At the PBEsol level, a neutral Ir vacancy defect (Vac_Ir) in orthorhombic TiIrSi2 [Pmc21, No. 26] (32-atom cell, chemical potentials of the pure elements) shows a ΔE_f of 1.59 eV.

According to PBEsol, a (11-20)-oriented rhombohedral AuCu3 surface [R-3m, No. 166] (8.1 Å thick) has a ⟨d_NN⟩ of 2.470 Å, a geometric slab thickness excluding atomic radii of 7.100 Å and a min. internuclear distance of 2.402 Å.

According to HSE06@PBE, a (010)-oriented monoclinic LiSbSe2 surface [P21/m, No. 11] (17.2 Å thick) (remark: doubtful: the step to a band edge, which was taken from another method's bands, may not hold here) has a calculated energy gap of 0.73 eV.

At the PBEsol level, tetragonal SrCu2Sb2 [P4/nmm, No. 129] shows a cell volume per atom of 21.8 Å^3/atom.

At the PBE level, a neutral Pd vacancy defect (Vac_Pd) in B2 AlPd [Pm-3m, No. 221] (supercell of 32 atoms, under aluminum-rich conditions) (remark: doubtful: it includes the strain energy of another functional's geometry) shows a ΔE_f of -0.05 eV.

At the PBEsol level, a (100)-oriented orthorhombic ScVSn2 surface [Pmn21, No. 31] (6.4 Å thick) shows a density of states within about 0.2 eV of the Fermi energy of 0.712 states/eV per atom.

According to r²SCAN, a (001)-oriented orthorhombic platinum silicide surface (15.0 Å thick) has a work function φ of 4.87 eV. As measured, PtSi (Pnma) has a work function of 4.97 eV.

According to PET-OMat-S (machine-learned potential), monoclinic Ta2Mo2AsP3 [Cm, No. 8] has an E_f of -0.65 eV per atom.

According to HSE06, a sheet of BiSbSe3 (under +1.5% of biaxial strain in its plane) has a calculated maximum bandgap in the neighbourhood of the Fermi energy of 1.060 eV and a calculated E_gap (HOMO-LUMO) of 1.060 eV.

At the PW91 level, a (100)-oriented ferroelectric orthorhombic hafnium oxide surface (10.6 Å thick) shows a conduction band minimum below the vacuum level of 2.98 eV. Experiment gives HfO2 (phase not stated) an electron affinity of 2.5 eV.

According to r2SCAN+D3(BJ)-ATM, a neutral O vacancy defect (Vac_O) (next to 2 Zr) in tetragonal Ba2ZrTiO6 [P4mm, No. 99] (40-atom cell, chemical potentials of the pure elements) has a ΔE_f of 7.14 eV.

At the rSCAN level, a neutral Pd vacancy (next to 3 Ag, 3 Pd and 5 Sn) in Pd2AgSn2 [P3m1] (30-atom cell) shows a density of states within about 0.4 eV of the Fermi energy of 0.313 states/eV per atom.

According to PBEsol, a neutral Si vacancy defect (Vac_Si) (next to 1 Ge and 3 Sn) in trigonal ordered Sn0.5Ge0.25Si0.25 [P3m1, No. 156] (32-atom cell, chemical potentials of the pure elements) has a ΔE_f of 0.90 eV.

At the PBE level, tetragonal Hf2AgCd [P4mm, No. 99] (with -1.5% equibiaxial strain applied parallel to (001)) shows a lattice parameter a of 3.151 Å and a c-axis lattice parameter of 8.328 Å.

At the r²SCAN level, a neutral Sc interstitial in ScAl2N3 [P63mc] (48-atom cell) (remark: doubtful) shows a maximum site-projected spin moment of 0.336 μB.

At the PBE+D3 level, LaO [Fm-3m] shows a density of states within about 0.2 eV of the Fermi energy of 0.411 states/eV per atom and a mean Fermi velocity ⟨v_F⟩ of 8.599 10⁵ m/s.

According to MACE-MPA-0 (machine-learned potential), a (11-20)-oriented 2H-silicon carbide surface [P63mc, No. 186] (d_slab = 4.6 Å, hydrogen termination) has a γ (relative to bulk and molecular H2) of -0.440 J m⁻².

According to PBE+D3, a (110)-oriented tetragonal SrZn2Ag surface [P4/mmm, No. 123] (7.3 Å thick) has a work function φ of 3.05 eV.

According to r²SCAN, the (001) surface of petříčekite (copper diselenide) (9.5 Å thick) (remark: doubtful: it includes the strain energy of another functional's geometry) has an E_surf of 0.43 J m⁻².

At the PBE level, a Ga-on-Si substitution (Ga_Si) in cubic Co2FeSi [Fm-3m, No. 225] (1/8 substitution) (remark: doubtful) shows a density of states within about 0.4 eV of the Fermi energy of 0.663 states/eV per atom and a near-E_F spin polarization of -40.23 %.

According to LDA, a neutral Nb vacancy defect (Vac_Nb) (4-fold site) in orthorhombic Nb5Ge3 [Fmmm, No. 69] (supercell of 32 atoms, under niobium-rich conditions) has a ΔE_f of 2.07 eV.

According to PET-OMAD-S (machine-learned potential), orthorhombic MgZn2SeTe2 [Imm2, No. 44] has a cell volume per atom of 27.6 Å^3/atom.

At the r²SCAN level, MgZnO2 [P-6m2] shows a cell volume per atom of 11.2 Å^3/atom.

At the RPBE level, Al4As3P [P-43m] shows a harmonic mean of the directional hole effective masses of 0.257 m_e and an energy of mixing ΔE_mix (reference states: AlAs and AlP, both in space group F-43m) of 5.982 meV/atom.

According to PBE+D3(BJ), a two-dimensional (2D) nanosheet of trigonal NbS2 (niobium disulfide) [P-3m1, No. 164] (4L) has a density of states within about 0.2 eV of the Fermi energy of 0.552 states/eV per atom.

At the LDA level, a (100)-oriented monoclinic ordered MnSi0.5Ge0.5 surface [P21, No. 4] (9.2 Å thick) shows a net magnetic moment μ of 0.79 μB per atom.

At the PBEsol level, Bi substituting for Ta in TaNb2C3 [P2/m] (1 in 4) shows a density of states within about 0.4 eV of the Fermi energy of 0.325 states/eV per atom.

At the LDA level, S substituting for N in γ-Ge3N4 [Fd-3m] (1 in 16) (remark: doubtful: it includes the strain energy of another functional's geometry) shows a ΔE_sub of 2.67 eV.

According to HSE06, the (100) surface of Al5As4Sb [I-4m2] (8.2 Å film) has a calculated direct gap E_g,dir of 1.890 eV.

At the PBE level, orthorhombic MoWSi2O8 [Immm, No. 71] shows a net magnetic moment μ of 0.02 μB per atom.

At the revTPSS level, a (010)-oriented orthorhombic In3PSb2 surface [Imm2, No. 44] (13.4 Å thick) (remark: doubtful: it includes the strain energy of another functional's geometry) shows an E_surf of 0.36 J m⁻².

At the PBE+SOC level, a (11-20)-oriented rhombohedral SnPbSi6 surface [R3m, No. 160] (12.3 Å thick) (remark: doubtful: it includes the strain energy of another functional's geometry) shows an E_surf of 0.73 J m⁻².